Simulation summary

InN (indium mononitride) (F4̄3m, No. 216), (001) in-plane biaxial strain of +0.8% by AM05 => lowest ω_opt(Γ) (< 0 if imaginary) 430.6 cm^-1
B11 AgTi (P4/nmm, No. 129) by PBEsol => lowest ω_opt(Γ) (< 0 if imaginary) 97.66 cm^-1
LiIrBi2O6 (R3), -3.6% biaxial strain in the (11-20) plane, other dimensions held by r2SCAN => lowest ω_opt(Γ) (< 0 if imaginary) 97.45 cm^-1
Cd₂Mg₂SSe₃ (P3m1, No. 156), (112̄0) in-plane biaxial strain of +1% by r2SCAN => lowest ω_opt(Γ) (< 0 if imaginary) 31.75 cm^-1, relative permittivity εr (electronic contribution, averaged over directions) 5.004, static refractive index n(0) averaged over directions 2.237
Li₃Lu₂Pt₃ScSi₃ (Imm2, No. 44) by r2SCAN => lowest ω_opt(Γ) (< 0 if imaginary) 62.79 cm^-1
AlGaNP (Pmn2₁, No. 31) by PBEsol => lowest ω_opt(Γ) (< 0 if imaginary) 87.95 cm^-1
AlCaNi₃Zn (P2/m, No. 10), -1.5% uniaxial deformation along [100] by PET-OMat-S (machine-learned potential) => lowest ω_opt(Γ) (< 0 if imaginary) 120.8 cm^-1
CuLiZr₄ (Cmmm, No. 65) by PET-OMat-S (machine-learned potential) => lowest ω_opt(Γ) (< 0 if imaginary) 95.59 cm^-1
NbO (niobium(II) oxide) (Pm3̄m, No. 221), (110) in-plane biaxial strain of +2% by HSE06 => lowest ω_opt(Γ) (< 0 if imaginary) 102.3 cm^-1
In₅N₂PSb₂ (C2/m, No. 12) by PET-OMat-S (machine-learned potential) => lowest ω_opt(Γ) (< 0 if imaginary) -58.07 cm^-1
2H-vanadium(IV) sulfide by rVV10 => lowest ω_opt(Γ) (< 0 if imaginary) 28.90 cm^-1
3R-NbS2 (R3m), +0.5% biaxial strain in the (0001) plane by optB88-vdW => lowest ω_opt(Γ) (< 0 if imaginary) 204.2 cm^-1